{"compound": "(110)-oriented tetragonal Ti-Mn-Pd compound Ti3MnPd4 surface", "space_group": "P4/mmm", "system": "4.4 Å film", "method": "GGA-PBEsol", "remark": "doubtful", "electronic density of states near the Fermi level (within about 0.2 eV) [states/eV per atom]": 0.996, "degree of spin polarisation around EF [%]": -24.17, "maximum site-projected spin moment [Bohr magnetons]": 1.852}